Simulation summary

MoBr$_2$Cl (Pmmn, No. 59) / r²SCAN+U+rVV10 / Mo–Cl nearest-neighbor distance 2.48 Å / Mo–Br nearest-neighbor distance 2.61 Å
TlPuTe2 (R-3m) / r²SCAN+rVV10 / Pu–Te nearest-neighbor distance 3.15 Å / Tl–Te nearest-neighbor distance 3.45 Å
NiPd$_{12}$Al$_3$ (P4/mmm, No. 123) / DFT-r2SCAN / Ni–Pd nearest-neighbor distance 2.71 Å / nearest-neighbour spacing d(Pd–Pd) 2.71 Å / Pd–Al nearest-neighbor distance 2.72 Å
Ba$_6$AsS$_2$Cl$_3$ (C2/m, No. 12) / r²SCAN+rVV10 / Ba–S nearest-neighbor distance 3.13 Å / Ba–As nearest-neighbor distance 3.17 Å / Ba–Cl nearest-neighbor distance 3.24 Å
BiScIn$_2$O$_6$ (R3, No. 146) / DFT-r2SCAN / In–O nearest-neighbor distance 2.12 Å / Sc–O nearest-neighbor distance 2.12 Å / Bi–O nearest-neighbor distance 2.31 Å
Ba$_3$Pt$_8$Ag (R3m, No. 160) / DFT-r2SCAN / nearest-neighbour spacing d(Pt–Pt) 2.72 Å / Pt–Ag nearest-neighbor distance 3.12 Å / Ba–Pt nearest-neighbor distance 3.14 Å
Ca$_2$Pd$_4$Ga$_3$Ge (P-4m2, No. 115) / DFT-r2SCAN / Pd–Ga nearest-neighbor distance 2.48 Å / Pd–Ge nearest-neighbor distance 2.53 Å / Ca–Pd nearest-neighbor distance 3.23 Å
ScZr$_2$Ni$_2$ (P4/mbm, No. 127) / DFT-r2SCAN / nearest-neighbour spacing d(Ni–Ni) 2.57 Å / Zr–Ni nearest-neighbor distance 2.71 Å / Sc–Ni nearest-neighbor distance 2.90 Å
RbYGeS$_3$ (P2$_1$/m, No. 11) / r²SCAN+rVV10 / Ge–S nearest-neighbor distance 2.31 Å / Y–S nearest-neighbor distance 2.70 Å / Rb–S nearest-neighbor distance 3.32 Å
IrPt2Au (R-3m) / DFT-r2SCAN / Ir–Pt nearest-neighbor distance 2.72 Å / nearest-neighbour spacing d(Au–Au) 2.79 Å
LaY$_2$Sb (Cmcm, No. 63) / r²SCAN+rVV10 / Y–Sb nearest-neighbor distance 3.14 Å / La–Sb nearest-neighbor distance 3.34 Å
Nb$_3$SeI$_3$Br$_4$ (P3m1, No. 156) / r²SCAN+rVV10 / Nb–Se nearest-neighbor distance 2.52 Å / Nb–Br nearest-neighbor distance 2.57 Å / Nb–I nearest-neighbor distance 2.88 Å
Ca$_2$RhPd (P4/mmm, No. 123) / DFT-r2SCAN / Ca–Rh nearest-neighbor distance 2.96 Å / Ca–Pd nearest-neighbor distance 3.01 Å
URh6Si4 (P-6m2) / DFT-r2SCAN / Rh–Si nearest-neighbor distance 2.41 Å / U–Rh nearest-neighbor distance 3.04 Å
TiNbWZn (P4mm, No. 99) / DFT-r2SCAN / Nb–W nearest-neighbor distance 2.74 Å / Ti–Zn nearest-neighbor distance 2.74 Å
K2CdSbH (P21/m) / r²SCAN+rVV10 / Cd–H nearest-neighbor distance 1.92 Å / Cd–Sb nearest-neighbor distance 2.88 Å / K–H nearest-neighbor distance 2.97 Å